First-principles data

1. alpha-alumina (space group R-3c), As-on-Al substitution, net spin 0 μB at charge +2 and 1 μB at charge +1: DFT-r2SCAN (remark: one charge is never the lowest (negative U); such barriers missed their lab check, and real ones can be far lower) Marcus capture barrier (electron capture at charge +2) 0.61 eV, classical capture barrier from the configuration-coordinate curves (hole capture at charge +1) 0.29 eV, Marcus capture barrier (hole capture at charge +1) 0.16 eV
2. amorphous In-Zn oxide (In:Zn = 2:1), In atom (bonded to 6 O; 3.94 Å from the defect) at interstitial H (charge +1; as a hydroxyl; nearest metals Zn at 2.4 Å, Zn at 2.5 Å, In at 2.6 Å, Zn at 2.6 Å and Zn at 3.0 Å): DFT-r2SCAN (remark: not checked against measurements; a learned potential made the glass; without the cell's charged background, about 0.2 eV higher per unit of positive charge; with the core hole its sign may differ) initial-state In 1s binding-energy shift (relative to its element's mean in the defect-free film) 0.10 eV, initial-state In 1s binding-energy shift (relative to the same atom without the defect) -0.04 eV
3. cubic TiN (titanium nitride) (space group Fm-3m), self-supporting film (orientation (100), thickness 5.08 nm), 24 atomic layers: PBEsol on rescaled r2SCAN geometries density of states at the Fermi level 0.397 states/(eV atom)
4. a shorted capacitor of polar (Pca21) Hf0.5Zr0.5O2 (001) between Ru(0001) electrodes, 8 cation planes thick, ordered alloy, hcp Ru strained to fit the film, abrupt single-domain model, polarization counted from cubic fluorite: LDA on r2SCAN+rVV10 geometries (remark: the same calculation in r2SCAN+rVV10 missed its lab check; the electrode is strained by up to 5.9%; includes any change in the interface's bonding) change in the electron barrier on polarization switching (pointing away from the electrode minus toward it) -0.44 eV
5. a-InGaZnO4 (cooling rate 3 K/ps), O atom (of those within 4 Å) whose 1s level changes most at an O vacancy (charge 0): LAK with a full core hole on r2SCAN geometries (remark: such values missed their lab check; a learned potential made the glass; some sites may ionize in a larger cell; some sites include a lasting rearrangement of the glass) onset of the O K-edge absorption (where the cross-section reaches 0.25 Mb, with 1 eV broadening, calibrated to ZnO's measured peak, mean over the 6 sites where it's bonded to 1 In, 1 Ga and 1 Zn) 531.60 eV, centroid of the O K-edge absorption (over 528 to 548 eV, with 1 eV broadening, calibrated to ZnO's measured peak, mean over 31 sites) 538.52 eV, centroid of the O K-edge absorption (over 528 to 548 eV, with 1 eV broadening, calibrated to ZnO's measured peak, lowest of 31 sites) 537.94 eV, centroid of the O K-edge absorption (over 528 to 548 eV, with 1 eV broadening, calibrated to ZnO's measured peak, highest of 31 sites) 539.07 eV, scatter (1σ) of the centroid of the O K-edge absorption (over 31 sites) 0.28 eV
6. amorphous In-Ga oxide (In:Ga = 2:1), O atom (bonded to 2 In and 1 Ga; 3.68 Å from the defect) at an O vacancy holding two H (charge +2; as one H on metal and a hydroxyl; the missing O was bonded to 2 In and 1 Ga; nearest metals Ga at 1.9 Å, In at 2.2 Å, In at 2.2 Å, In at 3.4 Å and In at 3.7 Å): DFT-r2SCAN (remark: such values missed their lab check; a learned potential made the glass) quadrupole coupling C_Q of ¹⁷O 5.81 MHz, field-gradient asymmetry η 0.50
7. bare zinc-blende ZnS(110), Cl atom (in Cl3Si; bonded to Si; one of 2 alike) of reacted SiCl4 (split into Cl3Si (on S and Zn) and Cl (on Zn)), coverage 0.82 per nm²: HSE06 ΔSCF on r2SCAN+rVV10 geometries (remark: not checked against measurements; other products may be lower) core-level Cl 2p3/2 binding-energy shift (relative to Cl bonded to Si in gaseous SiCl4) -1.64 eV
8. adsorbate-free Co (0001) facet, Ru atom (bonded to 7 C, and to Co of the surface) of intact adsorbed tricarbonyl(1,3-cyclohexadiene)ruthenium, coverage 1.19 per nm²: RPBE ΔSCF on r2SCAN+rVV10 geometries (remark: its lab check passed, but had no case like this; its calibration, in a metal, may not carry over; less sure for a transition metal in a compound) core-level Ru 3d5/2 binding energy (from the Fermi level, calibrated to one measured line) 280.45 eV
9. near-interfacial H_i defect in an a-Al2O3/a-Si3N4 stack, 1.1 Å into the amorphous Si3N4 from interface 2, bonded to 1 O at charge +1, bonded to 1 Al + 1 Si at charge -1: DFT-HSE06 (remark: one site in one model) net spin moment (charge state 0) 1 μB, length of the H atom's shortest bond, to Al (charge state 0) 1.640 Å, intrinsic atomic orbital (IAO) charge of the H atom (charge state 0) -0.27 e, largest Hirshfeld spin of one atom, on N (charge state 0) 0.50 μB
10. amorphous oxide with a metal composition of In:Ga:Zn = 4:2:3, O atom (bonded to 1 In, 1 Ga and 1 Zn; 3.17 Å from the defect) at an O vacancy (charge +2; the missing O was bonded to 1 In, 1 Ga and 1 Zn; nearest metals In at 2.3 Å, Zn at 2.7 Å, Zn at 2.7 Å, Ga at 3.2 Å and Ga at 3.4 Å): HSE06 on r2SCAN geometries (remark: such values missed their lab check; a learned potential made the glass; includes a lasting rearrangement of the glass) quadrupole coupling C_Q of ¹⁷O 4.68 MHz
11. amorphous oxide with a metal composition of In:Ga:Zn = 1:4:1, O atom (bonded to 1 In and 2 Ga; 2.42 Å from the defect) at interstitial H (charge -1; as H on metal; nearest metals Ga at 1.6 Å, Zn at 1.8 Å, Ga at 2.8 Å, Ga at 2.9 Å and Ga at 3.0 Å): HSE06 on r2SCAN geometries (remark: such values missed their lab check; a learned potential made the glass; usually not the lowest form at this charge) quadrupole coupling C_Q of ¹⁷O 4.58 MHz
12. lone Co atom adsorbed on Cl-covered Si(100)-2×1 (two Cl per dimer, one on each Si atom), including any reaction with the surface: DFT-PBEsol (remark: the same calculation in r2SCAN+rVV10 missed its lab check; an atom lies within the surface; it reacts with the surface, and a lower structure may well be missing) binding energy against the free atom (positive if bound) 5.07 eV
13. elementary step Co(CH2CHCH2)(CO)3* → Co(CH2CHCH2)(CO)2* + CO* on CoSi(100) (Co/Si termination) precovered with 5.1 I per nm², 1.56 nm² cell: optB88-vdW//rev-vdW-DF2 (remark: the same calculation in rev-vdW-DF2 missed its lab check on clean surfaces' barriers) activation barrier from the adsorbed reactant 1.72 eV, energy of the transition state relative to the gas-phase reactant 1.18 eV
14. a shorted capacitor of polar (Pca21) Hf0.5Zr0.5O2 (111) between Rh(111) electrodes, 6 cation planes thick, ordered alloy, fcc Rh strained to fit the film, abrupt single-domain model, polarization counted from cubic fluorite, with 1/2 O removed for each outermost cation at its top interface, polarized away from the top interface: PBEsol on r2SCAN+rVV10 geometries (remark: not checked against measurements) out-of-plane electric field in the film (negative if it opposes the polarization) 2.2 MV/cm
15. Si on Ga's site with added H near the interface of Al2O3 on GaN(0001), 3.5 Å into the GaN from interface 1, the Ga face, (0001), of GaN against Al2O3: TASK (remark: one site in one model; the passivant doesn't stay bonded at the defect; its depth differs with its charge; the same calculation in HSE06 missed its lab check) transition level above valence band of GaN (+2/0) 2.15 eV
16. (CH3)2NNH2* → N(CH3)2* + NH2* elementary step on iridium (111) with 3.1 acac ligands per square nanometre, 1.61 nm² cell, acac: acetylacetonate: r2SCAN+rVV10//rev-vdW-DF2 (remark: the same calculation in rev-vdW-DF2 missed its lab check on clean surfaces' barriers; the layer has a lower arrangement that the search missed; the layer rearranges into a higher form than its reference, and a lower one may exist; the search may have missed a lower arrangement of the layer; it binds differently on the clean surface; the clean surface's cell may differ in width) energy of the transition state less that on the clean surface, both relative to the gas 1.39 eV
17. HfZrO4 (HZO) (space group Pc), interstitial N, net spin 0 μB at charge +3 and 1 μB at charge +2, in a metastable form at charge +2: DFT-HSE06 mass-weighted displacement ΔQ between the charge states (+3/+2) 6.69 amu^½ Å, largest displacement of an atom between the charge states (+3/+2) 1.01 Å
18. a bilayer of MoSSe (S-Mo-Se from the bottom) on MoSSe (Se-Mo-S from the bottom) sliding from AbA BcB to AbA CaC stacking, under a vertical pressure of 1 GPa, sites lettered from the bottom, anions in capitals: r2SCAN+rVV10 (remark: not checked against measurements) lattice constant (fixed at the lone layer's) 3.236 Å, magnitude of the electrostatic potential step across a lone MoSSe layer on this lattice 0.741 V, change in the electrostatic potential step (vacuum above minus below) 163.4 mV, switchable 2D polarization (half the magnitude of the change in the vertical dipole per area) 0.723 pC/m, sliding barrier 21.82 meV per unit cell, sliding barrier per area 2.406 meV/Å²
19. Si-H bond oxidation by H2O2 in aqueous solution (Si cluster model SiH(SiH3)(OH)-H), 3 further explicit waters, etchant at 1 mol/L, an alternative to the lowest path found, multistep oxidation: ωB97M-V/SMD//B3LYP-D4 (remark: this method missed its lab check; probably too high, as this functional overestimates saddles with a long O-O bond) Gibbs energy barrier at 25 °C (largest rise from the reactants or any minimum reached first) 132.5 kJ/mol
20. Pd2Si (space group P-62m), Ge migration by the interstitial mechanism: DFT-r2SCAN Bader charge of Ge (at the transition state) 0.39 e, magnetic moment of Ge (at the transition state) 0 μB, relaxation volume (at the transition state) 26.0 Å³, shortest Ge-Pd distance (at the transition state) 2.44 Å, shortest Ge-Si distance (at the transition state) 2.84 Å
21. fluorinated monoclinic ZrO2(001) surface bearing 7.5 bridging F/nm², after 3.7 O/nm² were each substituted by 2 F, 1.07 nm² cell: rev-vdW-DF2//r2SCAN+rVV10 shift of the vacuum level from the unmodified surface (against the potential deep in the slab) 1.25 eV
22. hexagonal TaN (tantalum nitride) (space group P-6m2), Rh-on-Ta substitution, rich limits set by the pure elements or spontaneous vacancies, ignoring other compounds: RPBE on r2SCAN geometries (remark: not checked against measurements) solution energy (Ta-rich, Rh from bulk Rh) 3.35 eV, solution energy (N-rich, Rh from bulk Rh) 1.46 eV
23. Si-N bond breaking by OH⁻(aq) in SiCN modeled as a SiF3-NHCH3 cluster, 3 further explicit waters, etchant at 1 mol/L, associative path: ωB97M-V/SMD//B3LYP-D4 (remark: this method missed its lab check; ωB97M-V's Si-N barriers are far below those from measured etch rates) Gibbs energy barrier at 25 °C (largest rise from the reactants or any minimum reached first) 40.5 kJ/mol, log10 of the Eyring rate per bond in s⁻¹ (25 °C, 1 mol/L of etchant) 5.7
24. SiFI3/C54-TiSi2(131) (Si/Ti-terminated, axis convention a < b < c): RPBE//rev-vdW-DF2 (remark: the same calculation in rev-vdW-DF2 missed its lab check; an adsorbate has partly split; close to its periodic image, so may depend on the cell's size; some starts fell apart, so it may be short-lived) adsorption energy (negative if bound) -1.13 eV, formation energy (against HF(g), SiH4(g), HI(g) and H2(g)) -3.94 eV